DFT results

compound, space group, method, net magnetic moment μ [μ_B/atom]
Zn2OSe, I-42d, r2SCAN, 0.00
pyroxene-type GaBiO₃, -, HSE06+D3, 0.00